DFT (PBEsol) predicts that the (001) face of monoclinic bismuth antimonide (BiSb) in No. 10 (12.8 Å film) has a mean NN distance of 2.947 Å, a vertical distance between the film's topmost and bottommost nuclei of 9.478 Å and a minimum nearest-neighbour distance of 2.878 Å.
DFT (PBEsol) gives Au in Fm-3m a lattice parameter a of 4.081 Å. In experiments on Au (Fm-3m), a = 4.07 Å (face-centered cubic, 293 K, printed as angstrom, possibly old kX scale).
DFT (PBEsol) predicts that the hexagonal SnNaN(11$\bar{2}$0) surface in No. 186 (8.3 Å film) has a surface energy per unit area of 0.91 J m⁻².
DFT-LDA predicts that a 2D sheet of GaIn$_3$SeS$_3$ has a mixing energy relative to isostructural In$_3$GaSe$_4$ and In$_3$GaS$_4$ sheets of 0.581 meV atom⁻¹.
WC gives cubic Ag$_2$Mg in No. 227 a computed bandgap energy of 0.00 eV.
DFT (PBEsol) gives a film, in (110) orientation, of zirconium orthosilicate (ZrSiO$_4$) (about 9 Å thick, with Se for the outermost O) a mean NN distance of 1.824 Å, a z$_{max}$ − z$_{min}$ of the atomic positions of 10.48 Å and a distance from a substituted site to the nearest host atom in the film of 2.237 Å.
DFT-LDA gives the tetragonal Ag$_3$Pd(100) surface in No. 139 (6.2 Å film) a WF of 4.82 eV.
EAM (force field) predicts that the orthorhombic Cu$_2$AgPt(110) surface in No. 25 (8.8 Å film) has a surface energy per unit area of 1.59 J m⁻².